DFT results

| Compound | Space group | System | Theory | Result |
|---|---|---|---|---|
| Au-Cu-In compound AuCuIn<sub>2</sub> | P-3m1, trigonal | (10-10) slab, 7.3 Å thick | PBEsol | mean NN distance 2.611 Å; height difference between the highest and lowest nuclei in the film 5.591 Å; shortest interatomic distance d<sub>min</sub> 2.570 Å |
| InGaS2 | R3m | sheet, 4 layers | PBE+D3(BJ) | mean NN distance 2.446 Å; thickness t measured between outermost atomic centres 28.55 Å; avg. interlayer spacing 7.870 Å |
| Ge | P63/mmc | (0001) surface, 12.4 Å film | PBEsol | mean NN distance 2.849 Å; height difference between the highest and lowest nuclei in the film 9.425 Å; shortest interatomic distance d<sub>min</sub> 2.823 Å |
| ordered In<sub>0.5</sub>Ga<sub>0.5</sub>P<sub>0.5</sub>Sb<sub>0.5</sub> | R3m, rhombohedral | (11-20) slab, 4.3 Å thick | PBE | mean NN distance 2.477 Å; height difference between the highest and lowest nuclei in the film 3.241 Å; shortest interatomic distance d<sub>min</sub> 2.322 Å |
| manganese cobalt germanide (MnCoGe) | P6<sub>3</sub>/mmc, hexagonal | (11-20) slab, 8.0 Å thick | PBEsol | mean NN distance 2.386 Å; height difference between the highest and lowest nuclei in the film 6.355 Å; shortest interatomic distance d<sub>min</sub> 2.281 Å |
| CaC<sub>2</sub>-II | C2/c, monoclinic | (010) slab, 8.2 Å thick | r2SCAN | mean NN distance 1.670 Å; height difference between the highest and lowest nuclei in the film 7.032 Å; shortest interatomic distance d<sub>min</sub> 1.252 Å |
| zabuyelite (Li<sub>2</sub>CO<sub>3</sub>) | - | (001) slab, 5.8 Å thick | PBE | mean NN distance 1.492 Å; height difference between the highest and lowest nuclei in the film 3.338 Å; shortest interatomic distance d<sub>min</sub> 1.289 Å |
| SrIn2 | P63/mmc | (10-10) surface, 8.7 Å film | PBEsol | mean NN distance 3.177 Å; height difference between the highest and lowest nuclei in the film 7.571 Å; shortest interatomic distance d<sub>min</sub> 3.018 Å |
| Au-Cu-Sn compound AuCuSn<sub>2</sub> | Imm2, orthorhombic | (010) slab, 5.2 Å thick | PBEsol | mean NN distance 2.640 Å; height difference between the highest and lowest nuclei in the film 4.716 Å; shortest interatomic distance d<sub>min</sub> 2.414 Å |
| palladium nickel silicide (PdNiSi) | P-62m, hexagonal | (10-10) slab, 15.9 Å thick | PBE | mean NN distance 2.360 Å; height difference between the highest and lowest nuclei in the film 14.61 Å; shortest interatomic distance d<sub>min</sub> 2.280 Å |
| palladium nickel germanide (PdNiGe) | Amm2, orthorhombic | (010) slab, 5.5 Å thick | PBE | mean NN distance 2.398 Å; height difference between the highest and lowest nuclei in the film 4.267 Å; shortest interatomic distance d<sub>min</sub> 2.314 Å |
| ordered Hf<sub>0.5</sub>Zr<sub>0.5</sub>S<sub>2</sub> | C2/m, monoclinic | ultrathin sheet, 2-layer-thick film | PBE+D3(BJ) | mean NN distance 2.545 Å; thickness t measured between outermost atomic centres 8.687 Å; avg. interlayer spacing 5.767 Å |